Task: estimate the r2SCAN meta-GGA result for GdPdP in Pnma, #62.
Answer: volume 18 Å3/atom

Task: estimate the HSEsol result for Cs2MgPd2Se4 in Fmmm, #69.
Answer: volume 30 Å3/atom

Q: What does PBEsol+DMFT at 600 K, paramagnetic give for Fe2O3 (ferric oxide) in C2/m, #12 (double counting: following, kelvin: 600)?
A: The band gap of the paramagnetic state from DMFT is 3.8 eV, the max. long-lived local moment m_z (DMFT, PM phase) is 4.7 Bohr magnetons and the maximum DMFT instantaneous local moment √⟨m_z²⟩ is 4.75 Bohr magnetons.
As measured, Fe2O3 (phase not stated) has a band gap of 2.2 eV (bulk).

Task: estimate the DFT (PBE) result for half-Heusler MgCuBi.
Answer: calculated energy gap 0.0 eV

Q: What does r²SCAN+U give for Cr2OF3 in C2/c, #15?
A: The volume is 12 Å3/atom.

Task: estimate the r²SCAN+U result for MnSnCl4 in Fdd2.
Answer: crystallographic density D_x 3.28 g/cc and decomposition energy (negative if stable) 54 meV atom⁻¹

Task: estimate the DFT (PBE) result for Fe2N (diiron nitride) in Pnnm, #58.
Answer: E_f 0.0 eV per atom
Experiment gives Fe2N (orthorhombic, Pbcn) a formation enthalpy of -3.8 kJ/mol (298 K).

Q: What does r²SCAN+U give for BaNi3O6 in Cmcm?
A: The crystallographic density D_x is 5.22 g/cc and the decomposition energy (negative if stable) is 30 meV atom⁻¹.

Q: What does r2SCAN meta-GGA give for MnFePt2 in I4/mmm, #139?
A: The volume is 14 Å3/atom.

Task: estimate the r2SCAN meta-GGA result for KTiS2 in P6_3/mmc, #194 (remark: the magnetic order is undecided).
Answer: maximum local moment m_max 0.78 Bohr magnetons, magnetization 0.00 T, absolute DOS spin polarization at E_F 0.0 % and energetic preference for ferromagnetism over the lowest-lying alternative ordering -1 meV per magnetic atom

Task: estimate the r2SCAN meta-GGA result for KVO3 in Cmcm.
Answer: magnetization M 0.0 μB per atom

Q: What does r2SCAN meta-GGA give for W4GeSi in I422, #97?
A: The magnetization M is 0.0 μB per atom.

Task: estimate the r2SCAN meta-GGA result for Na2LiAs in F-43m, #216.
Answer: E_f -0.6 eV per atom

Task: estimate the the RPA on the volume (on PBEsol's orbitals) result for Li3RhO3 in Cm, #8.
Answer: equilibrium volume V_0 within the random phase approximation (RPA) 8.91 Å3/atom

Q: What does r²SCAN+rVV10 give for simple hexagonal phosphorus?
A: The E_f is 0.5 eV per atom.
Experiment gives P (red) a formation enthalpy of -18.4 kJ/mol, or -0.191 eV/atom (298 K, relative to white P).

Task: estimate the r2SCAN meta-GGA result for TlMnFeS3 in C2221.
Answer: crystallographic density D_x 4.84 g/cc, decomposition energy (negative if stable) 56 meV atom⁻¹ and energy of cohesion 3.84 eV per atom

Task: estimate the r2SCAN meta-GGA result for CoFeO2(OH)2 in Pm, #6.
Answer: K_0 154 GPa

Task: estimate the r²SCAN+rVV10 result for ThSbTe in I4/mmm, #139.
Answer: volume 30 Å3/atom

Task: estimate the r²SCAN+U result for Ca3YMn3O9 in P1, #1.
Answer: volume 12 Å3/atom

Q: What does r²SCAN+rVV10 give for ZrNbTe2I2 in Imm2, #44?
A: The magnetization M is 0.0 μB per atom.

Q: What does HSE06 hybrid DFT give for Cs2LiAsO4 in I-4?
A: The calculated energy gap is 6.0 eV.

Q: What does r²SCANh give for Na2LiScO2(N3)2 in C2/m, #12?
A: The magnetization M is 0.0 μB per atom.

Q: What does PBEsol+DMFT at 600 K with a fixed double counting give for NaCo4S4 in I4/m (double counting: fixed, kelvin: 600)?
A: The spectral weight on magnetic ions normalised to the total at the poorer edge of the DMFT energy gap, assigned 0 if there is no gap or a broad band sets it is 0.0 %.

Q: What does r2SCAN meta-GGA give for MgOsF6 in R-3?
A: The K_0 is 27 GPa.

Q: What does r2SCAN meta-GGA give for Tl3SbS3 in R3m?
A: The crystallographic density D_x is 6.79 g/cc, the decomposition energy (negative if stable) is -8 meV atom⁻¹ and the energy of cohesion is 2.96 eV per atom.

Task: estimate the r²SCAN+rVV10 result for EuZnBi2 in I4/mmm, #139.
Answer: K_0 43 GPa

Task: estimate the HSE06 hybrid DFT result for BeSiTe3 in C2/m.
Answer: calculated direct band gap 1.54 eV

Task: estimate the r2SCAN meta-GGA result for SrGe2 in Imma.
Answer: magnetization M 0.0 μB per atom

Q: What does HSE06 hybrid DFT give for Li2SiF6 in P321?
A: The calculated energy gap is 11.0 eV.

Task: estimate the r²SCAN+rVV10 result for KBSe3 in Cc, #9 (without spin polarization).
Answer: E_f -0.6 eV per atom

Q: What does r²SCAN+rVV10 give for TlScTe2 in R-3m?
A: The crystallographic density D_x is 6.73 g/cc, the decomposition energy (negative if stable) is -57 meV atom⁻¹ and the energy of cohesion is 3.97 eV per atom.

Task: estimate the r²SCAN with spin-orbit coupling result for TeOBr2Cl2 in P1, #1.
Answer: CBM Rashba splitting parameter calculated with r²SCAN 0.48 eV Å, r²SCAN single-axis weight of the spin polarisation at the bottom of the conduction band 90 %, overall weight of one spin axis in the CB-edge spin texture with the r2SCAN meta-GGA 90 % and ΔE_valley (VBM, r2SCAN) 0.000 meV